First-principles data

Q: What does transition-state theory on r2SCAN+rVV10 give for the reaction N-H* + HfCl4 → N-HfCl3* + HCl (first ligand exchange) on (101) face of low cristobalite (SiO2) carrying 4.9 NH2 per nm² (A = 1.63 nm² per surface cell) (remark: this method missed its lab check on barriers; the products lie above the transition state; the surface is metastable, as it has a lower form)?
A: The log10 of the reaction rate per free site in s⁻¹ from the gas at 1 Torr and 400 °C is 4.1, the log10 k (s⁻¹) for barrier crossing from the adsorbed state, 100 °C is -1.7, the log10 k (s⁻¹) for barrier crossing from the adsorbed state, 200 °C is 1.2, the log10 k (s⁻¹) for barrier crossing from the adsorbed state, 300 °C is 3.2 and the log10 k (s⁻¹) for barrier crossing from the adsorbed state, 400 °C is 4.5.